crystal & system & functional & remark & result \\
\hline
gaseous ZnMe(OEt) & name: ethoxo(methyl)zinc & ωB97M-V//ωB97X-D3(BJ) & the ion is at best metastable & weight of Zn-centered 4s orbitals in the relaxed anion's excess-electron orbital 41 %; weight of C-centered 2p orbitals in the relaxed anion's excess-electron orbital 11 %; weight of O-centered 2p orbitals in the relaxed anion's excess-electron orbital 5 %; weight of C-centered 2s orbitals in the relaxed anion's excess-electron orbital 5 %; added-electron orbital character not attributable to occupied free-atom shells (geometry-optimized anion) 35 %; rms radius of the added electron's orbital at the anion equilibrium geometry 2.5 Å \\
gaseous ZnEtPh & name: ethyl(phenyl)zinc & ωB97M-V//ωB97X-D3(BJ) & the ion is at best metastable & weight of Zn-centered 4s orbitals in the relaxed anion's excess-electron orbital 36 %; weight of C-centered 2p orbitals in the relaxed anion's excess-electron orbital 14 %; weight of C-centered 2s orbitals in the relaxed anion's excess-electron orbital 8 %; added-electron orbital character not attributable to occupied free-atom shells (geometry-optimized anion) 40 %; rms radius of the added electron's orbital at the anion equilibrium geometry 2.6 Å \\
gaseous ZnMe(NC4H8) & name: methyl(pyrrolidino)zinc & ωB97M-V//ωB97X-D3(BJ) & the ion is at best metastable & weight of Zn-centered 4s orbitals in the relaxed anion's excess-electron orbital 40 %; weight of C-centered 2p orbitals in the relaxed anion's excess-electron orbital 9 %; weight of C-centered 2s orbitals in the relaxed anion's excess-electron orbital 5 %; added-electron orbital character not attributable to occupied free-atom shells (geometry-optimized anion) 38 %; rms radius of the added electron's orbital at the anion equilibrium geometry 2.5 Å \\
gaseous Zn(OH)2 & name: dihydroxozinc & ωB97M-V//ωB97X-D3(BJ) & - & weight of Zn-centered 4s orbitals in the relaxed anion's excess-electron orbital 53 %; weight of O-centered 2p orbitals in the relaxed anion's excess-electron orbital 15 %; added-electron orbital character not attributable to occupied free-atom shells (geometry-optimized anion) 27 %; rms radius of the added electron's orbital at the anion equilibrium geometry 2.2 Å \\
gaseous ZnCl(NH2) & name: amidochlorozinc & ωB97M-V//ωB97X-D3(BJ) & - & weight of Zn-centered 4s orbitals in the relaxed anion's excess-electron orbital 52 %; weight of N-centered 2p orbitals in the relaxed anion's excess-electron orbital 10 %; weight of Cl-centered 3p orbitals in the relaxed anion's excess-electron orbital 9 %; added-electron orbital character not attributable to occupied free-atom shells (geometry-optimized anion) 24 %; rms radius of the added electron's orbital at the anion equilibrium geometry 2.2 Å \\
gaseous ZnMe(tBu) & name: (tert-butyl)(methyl)zinc & ωB97M-V//ωB97X-D3(BJ) & more diffuse functions might bind the anion more; the ion is at best metastable & weight of Zn-centered 4s orbitals in the relaxed anion's excess-electron orbital 30 %; weight of C-centered 2p orbitals in the relaxed anion's excess-electron orbital 12 %; weight of C-centered 2s orbitals in the relaxed anion's excess-electron orbital 6 %; added-electron orbital character not attributable to occupied free-atom shells (geometry-optimized anion) 48 %; rms radius of the added electron's orbital at the anion equilibrium geometry 3.0 Å \\
gaseous ZnCl(hmds) & name: (bis(trimethylsilyl)amido)chlorozinc & ωB97M-V//ωB97X-D3(BJ) & - & weight of Zn-centered 4s orbitals in the relaxed anion's excess-electron orbital 55 %; weight of Cl-centered 3p orbitals in the relaxed anion's excess-electron orbital 10 %; weight of N-centered 2p orbitals in the relaxed anion's excess-electron orbital 9 %; added-electron orbital character not attributable to occupied free-atom shells (geometry-optimized anion) 19 %; rms radius of the added electron's orbital at the anion equilibrium geometry 2.1 Å \\
gaseous ZnBrI & name: bromoiodozinc & ωB97M-V//ωB97X-D3(BJ) & - & weight of Zn-centered 4s orbitals in the relaxed anion's excess-electron orbital 52 %; weight of I-centered 5p orbitals in the relaxed anion's excess-electron orbital 18 %; weight of Br-centered 4p orbitals in the relaxed anion's excess-electron orbital 13 %; added-electron orbital character not attributable to occupied free-atom shells (geometry-optimized anion) 15 %; rms radius of the added electron's orbital at the anion equilibrium geometry 2.3 Å \\
gaseous ZnCl(OtBu) & name: (tert-butoxo)chlorozinc & ωB97M-V//ωB97X-D3(BJ) & - & weight of Zn-centered 4s orbitals in the relaxed anion's excess-electron orbital 57 %; weight of Cl-centered 3p orbitals in the relaxed anion's excess-electron orbital 11 %; weight of O-centered 2p orbitals in the relaxed anion's excess-electron orbital 6 %; added-electron orbital character not attributable to occupied free-atom shells (geometry-optimized anion) 21 %; rms radius of the added electron's orbital at the anion equilibrium geometry 2.0 Å \\
gaseous ZnCl(dmae) & name: chloro(2-dimethylaminoethoxo)zinc & ωB97M-V//ωB97X-D3(BJ) & - & weight of Zn-centered 4s orbitals in the relaxed anion's excess-electron orbital 54 %; weight of Cl-centered 3p orbitals in the relaxed anion's excess-electron orbital 8 %; weight of O-centered 2p orbitals in the relaxed anion's excess-electron orbital 5 %; added-electron orbital character not attributable to occupied free-atom shells (geometry-optimized anion) 24 %; rms radius of the added electron's orbital at the anion equilibrium geometry 2.1 Å \\
gaseous ZnMeI & name: iodo(methyl)zinc & ωB97M-V//ωB97X-D3(BJ) & - & weight of Zn-centered 4s orbitals in the relaxed anion's excess-electron orbital 46 %; weight of C-centered 2p orbitals in the relaxed anion's excess-electron orbital 13 %; weight of I-centered 5p orbitals in the relaxed anion's excess-electron orbital 10 %; weight of C-centered 2s orbitals in the relaxed anion's excess-electron orbital 4 %; added-electron orbital character not attributable to occupied free-atom shells (geometry-optimized anion) 24 %; rms radius of the added electron's orbital at the anion equilibrium geometry 2.4 Å \\
gaseous ZnCl(OiPr) & name: chloro(isopropoxo)zinc & ωB97M-V//ωB97X-D3(BJ) & - & weight of Zn-centered 4s orbitals in the relaxed anion's excess-electron orbital 57 %; weight of Cl-centered 3p orbitals in the relaxed anion's excess-electron orbital 11 %; weight of O-centered 2p orbitals in the relaxed anion's excess-electron orbital 7 %; added-electron orbital character not attributable to occupied free-atom shells (geometry-optimized anion) 20 %; rms radius of the added electron's orbital at the anion equilibrium geometry 2.0 Å \\
gaseous ZnH(vinyl) & name: hydrido(vinyl)zinc & ωB97M-V//ωB97X-D3(BJ) & more diffuse functions might bind the anion more; the ion is at best metastable & weight of Zn-centered 4s orbitals in the relaxed anion's excess-electron orbital 27 %; weight of H-centered 1s orbitals in the relaxed anion's excess-electron orbital 11 %; weight of C-centered 2p orbitals in the relaxed anion's excess-electron orbital 6 %; weight of C-centered 2s orbitals in the relaxed anion's excess-electron orbital 4 %; added-electron orbital character not attributable to occupied free-atom shells (geometry-optimized anion) 51 %; rms radius of the added electron's orbital at the anion equilibrium geometry 2.6 Å \\
gaseous Zn(tBu)2 & name: bis(tert-butyl)zinc & ωB97M-V//ωB97X-D3(BJ) & the ion is at best metastable & weight of Zn-centered 4s orbitals in the relaxed anion's excess-electron orbital 32 %; weight of C-centered 2p orbitals in the relaxed anion's excess-electron orbital 15 %; weight of C-centered 2s orbitals in the relaxed anion's excess-electron orbital 6 %; added-electron orbital character not attributable to occupied free-atom shells (geometry-optimized anion) 42 %; rms radius of the added electron's orbital at the anion equilibrium geometry 2.6 Å \\
gaseous Zn(SMe)2 & name: bis(methanethiolato)zinc & ωB97M-V//ωB97X-D3(BJ) & - & weight of Zn-centered 4s orbitals in the relaxed anion's excess-electron orbital 46 %; weight of S-centered 3p orbitals in the relaxed anion's excess-electron orbital 24 %; added-electron orbital character not attributable to occupied free-atom shells (geometry-optimized anion) 24 %; rms radius of the added electron's orbital at the anion equilibrium geometry 2.3 Å \\
gaseous Zn(CF3)2 & name: bis(trifluoromethyl)zinc & ωB97M-V//ωB97X-D3(BJ) & - & weight of Zn-centered 4s orbitals in the relaxed anion's excess-electron orbital 45 %; weight of C-centered 2s orbitals in the relaxed anion's excess-electron orbital 12 %; weight of C-centered 2p orbitals in the relaxed anion's excess-electron orbital 10 %; weight of F-centered 2p orbitals in the relaxed anion's excess-electron orbital 4 %; added-electron orbital character not attributable to occupied free-atom shells (geometry-optimized anion) 28 %; rms radius of the added electron's orbital at the anion equilibrium geometry 2.0 Å \\
gaseous ZnCl(OEt) & name: chloro(ethoxo)zinc & ωB97M-V//ωB97X-D3(BJ) & - & weight of Zn-centered 4s orbitals in the relaxed anion's excess-electron orbital 57 %; weight of Cl-centered 3p orbitals in the relaxed anion's excess-electron orbital 11 %; weight of O-centered 2p orbitals in the relaxed anion's excess-electron orbital 7 %; added-electron orbital character not attributable to occupied free-atom shells (geometry-optimized anion) 20 %; rms radius of the added electron's orbital at the anion equilibrium geometry 2.0 Å \\
gaseous ZnCl2 & name: zinc dichloride & ωB97M-V//ωB97X-D3(BJ) & - & weight of Zn-centered 4s orbitals in the relaxed anion's excess-electron orbital 56 %; weight of Cl-centered 3p orbitals in the relaxed anion's excess-electron orbital 23 %; added-electron orbital character not attributable to occupied free-atom shells (geometry-optimized anion) 17 %; rms radius of the added electron's orbital at the anion equilibrium geometry 2.1 Å \\
gaseous ZnCl(OPh) & name: chloro(phenoxo)zinc & ωB97M-V//ωB97X-D3(BJ) & - & weight of Zn-centered 4s orbitals in the relaxed anion's excess-electron orbital 59 %; weight of Cl-centered 3p orbitals in the relaxed anion's excess-electron orbital 12 %; weight of O-centered 2p orbitals in the relaxed anion's excess-electron orbital 4 %; added-electron orbital character not attributable to occupied free-atom shells (geometry-optimized anion) 19 %; rms radius of the added electron's orbital at the anion equilibrium geometry 2.0 Å \\
gaseous Zn(CF3) & name: (trifluoromethyl)zinc & ωB97M-V//ωB97X-D3(BJ) & - & weight of Zn-centered 4s orbitals in the relaxed anion's excess-electron orbital 57 %; weight of C-centered 2s orbitals in the relaxed anion's excess-electron orbital 14 %; weight of C-centered 2p orbitals in the relaxed anion's excess-electron orbital 9 %; weight of F-centered 2p orbitals in the relaxed anion's excess-electron orbital 6 %; added-electron orbital character not attributable to occupied free-atom shells (geometry-optimized anion) 13 %; rms radius of the added electron's orbital at the anion equilibrium geometry 2.1 Å \\
gaseous Zn(tBu) & name: (tert-butyl)zinc & ωB97M-V//ωB97X-D3(BJ) & - & weight of Zn-centered 4s orbitals in the relaxed anion's excess-electron orbital 36 %; weight of C-centered 2p orbitals in the relaxed anion's excess-electron orbital 31 %; weight of H-centered 1s orbitals in the relaxed anion's excess-electron orbital 8 %; weight of C-centered 2s orbitals in the relaxed anion's excess-electron orbital 6 %; added-electron orbital character not attributable to occupied free-atom shells (geometry-optimized anion) 18 %; rms radius of the added electron's orbital at the anion equilibrium geometry 2.5 Å \\
gaseous ZnEt(OMe) & name: ethyl(methoxo)zinc & ωB97M-V//ωB97X-D3(BJ) & the ion is at best metastable & weight of Zn-centered 4s orbitals in the relaxed anion's excess-electron orbital 40 %; weight of C-centered 2p orbitals in the relaxed anion's excess-electron orbital 11 %; weight of C-centered 2s orbitals in the relaxed anion's excess-electron orbital 5 %; weight of O-centered 2p orbitals in the relaxed anion's excess-electron orbital 5 %; added-electron orbital character not attributable to occupied free-atom shells (geometry-optimized anion) 34 %; rms radius of the added electron's orbital at the anion equilibrium geometry 2.5 Å \\